First-principles data

Task: estimate the DFT (r2SCAN) result for a Mg interstitial in tetragonal BaNb7O9 [No. 123].
Answer: Mg–host binding energy for a single guest atom -0.70 eV, intercalation voltage for one added Mg atom -0.35 V, relaxation volume of one Mg interstitial 11.3 Å^3 and ΔM_tot of the cell on adding one Mg atom 0.00 μB

Q: What does DFT (r2SCAN) give for a Mg interstitial in monoclinic IrO4Sc [No. 14] (remark: may include the filling of a band)?
A: The Mg–host binding energy for a single guest atom is 3.63 eV and the intercalation voltage for one added Mg atom is 1.81 V.

Q: What does DFT (r2SCAN) give for a Mg interstitial in monoclinic InIr2O6 [No. 11] (remark: may include the filling of a band)?
A: The Mg–host binding energy for a single guest atom is 3.56 eV and the intercalation voltage for one added Mg atom is 1.78 V.

Task: estimate the DFT (LDA) result for interstitial Mg in Ta4N5 [I4/m].
Answer: Mg–host binding energy for a single guest atom 0.64 eV, intercalation voltage for one added Mg atom 0.32 V, relaxation volume of one Mg interstitial 3.7 Å^3 and ΔM_tot of the cell on adding one Mg atom 0.00 μB

Task: estimate the DFT (r2SCAN) result for interstitial Mg in Fe3AlSi2 [P4/mmm] (remark: with one Fe atom pushed out of its site, with the framework broken).
Answer: Mg–host binding energy for a single guest atom -5.18 eV

Q: What does DFT (r2SCAN) give for a Mg interstitial in trigonal C6FeMn2N6 [No. 162] (remark: with one Mn atom pushed out of its site, with the framework broken)?
A: The Mg–host binding energy for a single guest atom is -0.42 eV.

Task: estimate the DFT (r2SCAN) result for interstitial Mg in Sr2GeO4 [Pna21] (remark: with the framework broken).
Answer: Mg–host binding energy for a single guest atom -0.77 eV

Q: What does DFT (r2SCAN) give for interstitial Mg in ScWN3 [R3c]?
A: The Mg–host binding energy for a single guest atom is -0.47 eV, the intercalation voltage for one added Mg atom is -0.24 V, the relaxation volume of one Mg interstitial is 14.3 Å^3 and the ΔM_tot of the cell on adding one Mg atom is 0.00 μB.

Task: estimate the DFT (r2SCAN) result for a Mg interstitial in AlB2-type B2Zr (remark: with one B atom pushed out of its site, with the framework broken).
Answer: Mg–host binding energy for a single guest atom -10.07 eV

Task: estimate the DFT (r2SCAN) result for interstitial Mg in Hg2SnSiP4 [I-4] (remark: with one Hg atom pushed out of its site, may include the filling of a band, with the framework broken).
Answer: Mg–host binding energy for a single guest atom -1.19 eV

Task: estimate the DFT (r2SCAN) result for a Mg interstitial in orthorhombic N4ZnZr6 [No. 63].
Answer: Mg–host binding energy for a single guest atom -6.01 eV, intercalation voltage for one added Mg atom -3.00 V, relaxation volume of one Mg interstitial 18.3 Å^3 and ΔM_tot of the cell on adding one Mg atom 0.00 μB

Task: estimate the DFT (r2SCAN) result for a Mg interstitial in pyrite N2Pt.
Answer: Mg–host binding energy for a single guest atom -7.09 eV, intercalation voltage for one added Mg atom -3.54 V, relaxation volume of one Mg interstitial 20.8 Å^3 and ΔM_tot of the cell on adding one Mg atom 1.7 μB

Task: estimate the r²SCAN+U result for a Mg interstitial in triclinic Fe4Ge8HoO28Y3 [No. 1] (remark: with one Fe atom pushed out of its site, with the framework broken).
Answer: Mg–host binding energy for a single guest atom 2.33 eV

Q: What does DFT (r2SCAN) give for interstitial Mg in thortveitite-type Sc2Ge2O7 [C2/m] (remark: with the framework broken)?
A: The Mg–host binding energy for a single guest atom is 0.17 eV.

Task: estimate the DFT (r2SCAN) result for a Mg interstitial in rutile O2Ti (remark: may include the filling of a band).
Answer: Mg–host binding energy for a single guest atom 1.20 eV and intercalation voltage for one added Mg atom 0.60 V

Task: estimate the DFT (r2SCAN) result for a Mg interstitial in tetragonal HfNbO4 [No. 109] (remark: with one Nb atom pushed out of its site, with the framework broken).
Answer: Mg–host binding energy for a single guest atom 0.60 eV

Q: What does DFT (r2SCAN) give for a Mg interstitial in orthorhombic HfN4Sc3 [No. 65]?
A: The Mg–host binding energy for a single guest atom is -7.08 eV, the intercalation voltage for one added Mg atom is -3.54 V, the relaxation volume of one Mg interstitial is 15.3 Å^3 and the ΔM_tot of the cell on adding one Mg atom is 0.00 μB.

Task: estimate the DFT (r2SCAN) result for interstitial Mg in Hf3BN2 [Immm] (remark: with the framework broken).
Answer: Mg–host binding energy for a single guest atom -7.16 eV

Task: estimate the DFT (r2SCAN) result for a Mg interstitial in hexagonal Al3NZr5 [No. 193] (remark: in a cell of 18 atoms).
Answer: Mg–host binding energy for a single guest atom -2.98 eV, intercalation voltage for one added Mg atom -1.49 V and relaxation volume of one Mg interstitial 20.8 Å^3